{"formula": "corundum (Al2O3)", "case": "Al-site Ta (Ta_Al), charge +1, spin 1/2, about C1 symmetry, nucleus: Al with 6 O at 1.82 to 2.01 Å, 2.87 Å from the atom with the most spin", "xc": "PBEsol on HSE06 geometries", "remark": "the isotropic part lacks core polarization", "isotropic ²⁷Al hyperfine coupling a [MHz]": 20.9, "axial ²⁷Al hyperfine coupling b (A∥ = a + 2b) [MHz]": 0.71}
{"formula": "4H-SiC", "sg": "P63mc", "case": "C on Si's site next to F on C's site, on the hexagonal site of Si and the quasi-cubic site of C, net spin 0 μB at charge +3 and 1 μB at charge +2, in a metastable form at charge +3", "xc": "DFT-r2SCAN", "remark": "such energies were too low in their lab check", "vertical emission energy if radiative (electron capture at charge +3) [eV]": 1.82, "vertical photoionization energy (electron release from charge +2) [eV]": 2.48, "vertical emission energy if radiative (hole capture at charge +2) [eV]": 0.13, "vertical photoionization energy (hole release from charge +3) [eV]": 0.79}
{"formula": "amorphous mixed oxide of indium, gallium and zinc in the atomic proportions 2:3:1", "case": "hydroxyl's O at interstitial H (charge +1)", "xc": "LAK with a full core hole on r²SCAN geometries", "remark": "such values missed their lab check; a learned potential made the glass; some sites aren't minima in HSE06; some sites include a lasting rearrangement of the glass", "onset of the O K-edge absorption (where the cross-section reaches 0.25 Mb, with 1 eV broadening, calibrated to ZnO's measured peak, mean over 34 sites) [eV]": 533.72, "onset of the O K-edge absorption (where the cross-section reaches 0.25 Mb, with 1 eV broadening, calibrated to ZnO's measured peak, lowest of 34 sites) [eV]": 533.10, "onset of the O K-edge absorption (where the cross-section reaches 0.25 Mb, with 1 eV broadening, calibrated to ZnO's measured peak, highest of 34 sites) [eV]": 534.64, "scatter (1σ) of the onset of the O K-edge absorption (over 34 sites) [eV]": 0.37, "onset of the O K-edge absorption (where the cross-section reaches 0.25 Mb, with 1 eV broadening, calibrated to ZnO's measured peak, mean over the 4 sites where it's bonded to 2 Ga) [eV]": 533.91, "onset of the O K-edge absorption (where the cross-section reaches 0.25 Mb, with 1 eV broadening, calibrated to ZnO's measured peak, mean over the 3 sites where it's bonded to 2 In and 1 Zn) [eV]": 533.23}
{"formula": "the gas-phase dissociative ionization e⁻ + ZnMePh → ZnPh⁺ + CH3 + 2 e⁻", "xc": "CCSD(T)//ωB97X-D3(BJ)", "remark": "not checked against measurements", "thermochemical threshold energy at 0 K [eV]": 10.33}
{"formula": "gas-phase dissociative ionization e⁻ + Cu(acac)(C2Me2) → Cu(acac)⁺ + MeC≡CMe + 2 e⁻", "case": "C2Me2: 2-butyne, acac: acetylacetonato", "xc": "ωB97M-V//ωB97X-D3(BJ)", "remark": "not checked against measurements; the double hybrid and the other functionals disagree", "thermochemical threshold energy at 0 K [eV]": 9.27}
{"formula": "α-cristobalite SiO2(101) with 4.9 single silanols per nm²", "case": "etch step (*O)3Si(OH) + HF(g) + NH3(g) → (*O)3SiF + H2O(g) + NH3(g) (HF replacing OH, with NH3 as the proton's relay), 1.63 nm² cell", "xc": "HSE06-D3(BJ)//r²SCAN+rVV10", "remark": "r2SCAN+rVV10 missed its lab check on barriers; a higher saddle may lie on the way; other bonds change too; the saddle covers only a later part of the step", "activation barrier (from the adsorbed state) [eV]": 1.19, "overall barrier (largest rise from any state to a later one, desorption included) [eV]": 1.44}
{"formula": "wurtzite AlN with Ga on 4.17% of the cation sites and Lu on 4.17% of the cation sites", "case": "stress-free, one quasi-random Al44Ga2Lu2N48 cell, lowest unconstrained path found for polarization reversal in 48 formula units", "xc": "r²SCAN+rVV10", "remark": "not checked against measurements", "switching barrier [meV per formula unit]": 88.4}
{"formula": "Cu in place of one Si atom in the top plane of the Si/Ti-terminated Ti5Si3(0001) surface", "xc": "r²SCAN+rVV10 on rescaled rev-vdW-DF2 geometries", "remark": "the same calculation in rev-vdW-DF2 missed its lab check on pure metals; the slab may have a lower magnetic state", "substitution energy (Cu taken from solid Cu, Si returned to solid Si) [eV]": 2.21, "segregation energy (from the like site 5.1 Å deep, negative if this site is favored) [eV]": 0.00}
{"formula": "gas-phase dissociative electron attachment e⁻ + Nb(NtBu)Cl → NbCl⁻ + NtBu", "xc": "CCSD(T)//ωB97X-D3(BJ)", "remark": "not checked against measurements; some of this molecule's thresholds have a large triples correction; a ground state's spin is unsure", "thermochemical threshold energy at 0 K [eV]": 4.69}
{"formula": "zinc-doped silicon (Fd-3m) with a substitutional dopant concentration of 3.9×10²⁰ cm⁻³ (0.781 at.%)", "case": "without spin-orbit coupling, periodic arrangement of neutral dopant atoms, undoped bulk r2SCAN cell dimensions", "xc": "DFT-r2SCAN", "remark": "not checked against measurements", "calculated band gap of the undoped host [eV]": 0.779}
{"formula": "zircon (ZrSiO4)", "case": "Cl interstitial (Cl_i), chemical potentials referenced to the elemental phases", "xc": "rev-vdW-DF2 with HSE06 band edges", "remark": "a lower state may be missing; not checked against measurements", "formation energy with Fermi level in mid gap [eV]": 4.78, "most stable charge with Fermi level in mid gap [e]": -1}
{"formula": "gaseous SeCl(OtBu)", "case": "name: (tert-butoxo)chloroselenium", "xc": "ωB97M-V//ωB97X-D3(BJ)", "remark": "the ion is at best metastable", "change in the cation's energy on relaxing from the neutral's geometry [eV]": -0.28}
{"formula": "cubic Ga3AlP4", "sg": "P-43m", "case": "Al-site Re (Re_Al), ordered phase of the alloy", "xc": "DD-RSH-CAM", "remark": "spin-orbit coupling matters here, and is left out; less sure for a partly filled d or f shell; a charge may not be stable", "transition level above valence band (+2/+1) [eV]": 0.16, "transition level below conduction band (+2/+1) [eV]": 2.22}
{"formula": "o-HfO2", "sg": "Pca2_1", "case": "Zr–Ti complex (Zr_Hf–Ti_Hf), charge -2, spin 1, about C1 symmetry, nucleus: Zr with 7 O at 2.03 to 2.35 Å, part of the defect, 3.67 Å from the atom with the most spin", "xc": "PBEsol on HSE06 geometries", "remark": "not checked against measurements; the electron may be partly the host's own", "quadrupole coupling eQVzz/h of ⁹¹Zr [MHz]": 18.7}
{"formula": "diamond-cubic Ge", "sg": "Fd-3m", "case": "As on Ge's site next to Bi on Ge's site, net spin 1 μB at charge +1 and 0 μB at charge 0", "xc": "HISS", "remark": "one charge is never the lowest (negative U); it has rearranged away from the named sites; one vibration describes it poorly; from an extrapolated curve; such values missed their lab check", "Huang Rhys factor (charge 0, from the geometry of charge +1)": 43}
{"formula": "cluster of 5 Sb atoms on the clean rutile TiO2(110) surface", "case": "adsorbed without reacting with the surface", "xc": "r²SCAN+rVV10", "remark": "this method missed its lab check; depends on the slab's thickness", "energy of the heaped or upright form less the flat-lying form [eV]": -0.68}
{"formula": "diamond cubic Si", "sg": "Fd-3m", "case": "K on Si's site, neutral, 1 unpaired electron, K relaxed off the site, 1e20 defects/cm³", "xc": "r²SCAN + T-matrix and Boltzmann transport", "remark": "this method missed its lab check; leaves out scattering by the defect's spin or reorientation; rough, as an atom is too loosely held to be harmonic", "lattice thermal conductivity at 200 K [W/(m K)]": 71.7, "lattice thermal conductivity at 400 K [W/(m K)]": 42.7, "lattice thermal conductivity at 600 K [W/(m K)]": 31.9}
{"formula": "gaseous Cu(acac)(thf)", "case": "name: (acetylacetonato)(tetrahydrofuran)copper", "xc": "ωB97M-V//ωB97X-D3(BJ)", "remark": "not checked against measurements; the ion is at best metastable", "anion vertical detachment energy (the anion is in loosely held pieces) [eV]": 0.93}
{"formula": "clean monoclinic ZrO2(-111) slab", "case": "Cl atom (bonded to Si) of intact adsorbed SiH2Cl2, surface coverage 0.75 nm⁻²", "xc": "r²SCAN on r²SCAN+rVV10 geometries", "remark": "at best metastable, as a reacted form is lower", "Bader charge of Cl (ground state) [e]": -0.78, "Bader charge of Cl (with the core hole, counting its charge) [e]": 0.00, "adsorbate's gain of Bader electrons with the core hole (which overstates the charge transfer)": 0.16}
{"formula": "the aqueous cleavage of the Si-Si bond of SiF3-SiH2SiH3 (a cluster model of silicon) by water", "case": "3 further explicit waters, in pure water, associative path", "xc": "r²SCAN-D4/SMD//B3LYP-D4", "remark": "this method missed its lab check", "Gibbs energy barrier at 25 °C (largest rise from the reactants or any minimum reached first) [kJ/mol]": 74.8, "log10 of the Eyring rate per bond in s⁻¹ (25 °C, in pure water)": -0.3}
{"formula": "AlSb (F-43m) with Ge on 3.12% of the Sb sites (5.4×10²⁰ cm⁻³)", "case": "periodic array of neutral dopants, at the undoped r2SCAN+rVV10 lattice, no spin-orbit coupling", "xc": "HSE06 on r²SCAN geometries", "remark": "not checked against measurements", "dopant scattering potential for holes (rms matrix element times cell volume, between states 0.51 Å⁻¹ apart and 0.21 eV from the band edge) [eV Å³]": 39}
{"formula": "elementary step CH3CH2I* → CH2CH2I* + H* over Mo(110) in the presence of 1.7 adsorbed PhEt molecules per nm²", "case": "1.75 nm² cell, PhEt: ethylbenzene", "xc": "r²SCAN+rVV10//rev-vdW-DF2", "remark": "the same calculation in rev-vdW-DF2 missed its lab check on clean surfaces' barriers; the layer rearranges into a higher form than its reference, and a lower one may exist; the search may have missed a lower arrangement of the layer; any barrier to entering the layer is left out; the saddle is mainly another motion than the bond's breaking; a reactant or product has no intact minimum; further bonds break past the saddle", "energy of the transition state relative to the gas-phase reactant [eV]": -1.15}
{"formula": "bare tetragonal SrTiO3(001), TiO2-ended", "case": "ordered monolayer of the thiol C4H10S (R-SH → RS* + H*, R = butyl, H* on a surface anion)", "xc": "rev-vdW-DF2", "remark": "this kind of calculation missed its lab check; at one density or more, protons moved, so the layer isn't quite the equation's product", "packing density with the lowest energy per molecule (out of 3.3 and 4.95) [molecules/nm²]": 4.95}
{"formula": "cubic Sc2O3", "case": "Ga–vacancy pair moving on the Sc sublattice, path: the lowest for long-range travel, charge -3", "xc": "DFT-PBEsol", "remark": "a rival form or path lies close; not checked against measurements", "lowest principal value of the saddle's elastic dipole less the ground state's orientation average (positive if it expands the crystal) [eV]": -9.0, "middle principal value of the saddle's elastic dipole less the ground state's orientation average (positive if it expands the crystal) [eV]": -2.4, "highest principal value of the saddle's elastic dipole less the ground state's orientation average (positive if it expands the crystal) [eV]": 4.4}
{"formula": "wurtzite-structure GaN containing 2.08 at.% lithium and 4.17 at.% titanium relative to total cations", "case": "cell relaxed to zero stress, single Ga45Ti2LiN48 SQS, all units switched together via the layered hexagonal phase", "xc": "DFT-PBEsol", "remark": "the same calculation in r2SCAN+rVV10 missed its lab check; real films switch at far lower fields", "intrinsic coercive field from the path's steepest slope (forward) [MV/cm]": 34.6, "intrinsic coercive field from the path's steepest slope (backward) [MV/cm]": 34.7}
{"formula": "perovskite-type BaTiO3 in which 1 Ba are replaced by La and 1 Ba by K, per 8 formula units", "case": "lowest-energy configuration found, relaxed at zero stress, space group Cm, pseudocubic axes a ≤ b ≤ c, single domain, clamped, 0 K", "xc": "DFT-PBEsol", "remark": "the same calculation in r2SCAN+rVV10 missed its lab check; seems to include a switch that may be irreversible; the cell is polar, so this may be a frozen ferroelectric's response", "permittivity between fields of ±1 MV/cm (along b)": 280, "polarization induced by 1 MV/cm (along b, in the stiffer sense) [μC/cm²]": 6.10, "energy density stored at 1 MV/cm (along b, in the stiffer sense) [J/cm³]": 2.79, "polarization induced by 1 MV/cm (along b, in the softer sense) [μC/cm²]": 43.22, "energy density stored at 1 MV/cm (along b, in the softer sense) [J/cm³]": 4.85}
{"formula": "near-interface O vacancy with 2 N substituting for 2 adjacent O in model 2 of a-SiO2 on a-InGaZnO4", "case": "in the amorphous InGaZnO4, 1.3 Å away from interface 2", "xc": "DFT-HSE06", "remark": "one site in one model; a lower structure may be missing; the defect moves or rebonds away from this site; includes a wider rearrangement of the stack; an unsure charge correction; not checked against measurements", "passivation reaction energy (negative if exothermic) exchanging atoms with N2 molecules and O2 molecules (Fermi level at mid-gap of amorphous InGaZnO4) [eV]": 5.76}
{"formula": "SiH2CH3 on EtCp-covered Co/Si-terminated CoSi(100) (1.9 EtCp per nm²)", "case": "periodic surface cell of 1.56 square nanometres", "xc": "r²SCAN+rVV10//rev-vdW-DF2", "remark": "the same calculation in rev-vdW-DF2 missed its lab check on clean surfaces; the slab's lower magnetic state isn't used; the clean surface's cell may differ in width", "change in adsorption energy from the clean surface (positive if weaker) [eV]": 0.10}
{"formula": "amorphous indium-zinc oxide (1:5 In:Zn)", "case": "O atom (bonded to 4 Zn; 2.97 Å from the defect) at an O vacancy holding one H (charge -1; as H on metal; the missing O was bonded to 1 In and 3 Zn; nearest metals Zn at 1.9 Å, Zn at 2.0 Å, Zn at 2.1 Å, In at 2.6 Å and Zn at 3.1 Å)", "xc": "LAK on r²SCAN geometries", "remark": "such values missed their lab check; a learned potential made the glass; metals trap two of the electrons, and in HSE06 such forms are almost never as stable as charge +1", "quadrupole coupling C_Q of ¹⁷O [MHz]": -1.82}
{"formula": "clean Cu2O(111)", "case": "surface Cu atom (bonded to O, and to C of the adsorbate; 0.5 Å below the adsorbate-free surface's top heavy atom) beside intact adsorbed Mo(CO)6, surface coverage 0.81 nm⁻²", "xc": "HSE06 ΔSCF on r²SCAN+rVV10 geometries", "remark": "its lab check passed, but had no case like this; another termination may be more stable; the surface is metastable, as it has a lower form; partly dissociated, with a bond stretched by over 18%; includes a rearrangement of the slab; a bond of the surface opens; less sure, as electrons probably drifted into a level that the hole pulls down; less sure for a transition metal in a compound", "core-level Cu 2p3/2 binding-energy shift (relative to the substrate's own line) [eV]": 1.00}
{"formula": "AlN(0001) with every outermost Al singly capped (NH2:NH3 = 3:1), after adsorptive uptake of 2.0 HCl nm⁻²", "case": "removal of one surface atom as NH3(g), in-plane supercell area: 1.00 nm2", "xc": "rev-vdW-DF2//r²SCAN+rVV10", "remark": "not checked against measurements; a rebuilt layer, which a real surface needn't reach; an upper bound; the polar slab has an unscreened field", "removal energy (at the easiest site found, with any ligands taken from the surface) [eV]": 0.69}
{"formula": "wurtzite GaN", "sg": "P6_3mc", "case": "vacancy–Fe complex (Vac_Ga–Fe_Ga), N↑ − N↓ equivalent to 5 μB at q = -1 and 6 μB at q = -2", "xc": "DFT-HSE06", "remark": "may be a broken-symmetry spin state; the spin is unsure", "mass-weighted displacement ΔQ between the charge states (-1/-2) [amu^½ Å]": 1.25, "largest displacement of an atom between the charge states (-1/-2) [Å]": 0.09}